Computed values

| Formula | Symmetry | System | Theory | Calculated band gap [eV] | lab value |
|---|---|---|---|---|---|
| hexagonal Sc₃Ru₂IrAl₃ | #189 | (10-10) facet, t_film = 11.7 Å | PBEsol | 0.00 | - |
| orthorhombic B₅P₂AsSb₂ | #44 | (010) facet, t_film = 6.8 Å | HSE06 | 0.77 | - |
| rhombohedral In₂Te₃ | #167 | - | HSE03 | 0.00 | In2Te3 (F-43m): band gap 1.0 eV (298 K) |
| tetragonal Pb₃Sn₂S₃Se₂ | #107 | - | sX-LDA | 0.33 | - |
| rhombohedral Ta₃W₃Mo | #160 | (11-20) facet, t_film = 11.3 Å | HSE06 | 0.00 | - |
| orthorhombic V₄WRu | #65 | (100) facet, t_film = 4.2 Å | PBEsol | 0.00 | - |
| tetragonal Ti₄CrGa₃ | #139 | (100) facet, t_film = 10.7 Å | HSE06 | 0.00 | - |
| trigonal RaPbTeO₆ | #149 | (11-20) facet, t_film = 8.3 Å | HSE06 | 3.12 | - |
| monoclinic Ru₄NiSi₅ | #12 | (100) facet, t_film = 5.9 Å | HISS | 0.00 | - |
| NbW3 | Fm-3m | - | HSE06 | 0.00 | - |
| orthorhombic Sb₂Se₃ | #62 | - | DD-RSH-CAM | 1.34 | band gap 1.2 eV (300 K) |
| orthorhombic Pd₈AgZn₂ | #71 | - | LDA | 0.00 | - |